First-principles data

crystal; space group; system; theory; remark; result
CSi; No. 216; Ta on Si's site at the C core of the 30° Shockley partial, Burgers vector 1/6⟨112⟩, line along ⟨110⟩, glide plane (111), core structure: glide set, with its core atoms paired along the line, one defect per 12.3 Å of line; r2SCAN; -; "nearest-neighbor distance of Ta at the dislocation core, charge state +1 1.98 angstrom; Löwdin atomic charge of Ta at the dislocation core (defect charge state +1) 1.27 e; distance r from the core center, most stable site, charge state +1 2.7 angstrom; excess Voronoi cell volume in the defect-free core at its preferred segregation site (charge state +1) 4.5 %"
Si; No. 227; Ta on Si's site at the perfect screw dislocation, Burgers vector 1/2⟨110⟩, line along ⟨110⟩, core structure: glide set, reconstructed with a double period, one defect per 15.4 Å of line; r2SCAN; -; "nearest-neighbor distance of Ta at the dislocation core, charge state 0 2.45 angstrom; Löwdin atomic charge of Ta at the dislocation core (defect charge state 0) 0.42 e; Hirshfeld-projected atomic moment of tantalum at the dislocation core for defect charge 0 0.49 Bohr magnetons; distance r from the core center, most stable site, charge state 0 1.0 angstrom; excess Voronoi cell volume in the defect-free core at its preferred segregation site (charge state 0) 4.5 %"
interstitial Ta in amorphous SiO2; -; charge 0, mean over cells' lowest sites; r2SCAN; "this method missed its lab check; a learned potential made the glass"; nearest-neighbor distance of Ta 1.89 angstrom